ZrAl (R-3m), temperature: 1200
functional: PET-OMAD, anharmonic (SCPH), on a structure that the potential relaxed and DFT didn't
lowest static frequency in the superlattice at 1200 K by SCPH in a learned potential: 38 cm⁻¹
static frequency of the softest mode that doubles the cell at 1200 K by SCPH in a learned potential: 38 cm⁻¹
static frequency of the lowest optical mode at Γ at 1200 K by SCPH in a learned potential: 72 cm⁻¹
anharmonicity σ, with zero-point motion, at 1200 K by SCPH in a learned potential: 0.28
volume at 1200 K by SCPH in a learned potential: 19.34 Å³ per atom
vibrational free energy at 1200 K by SCPH in a learned potential: -451.2 meV per atom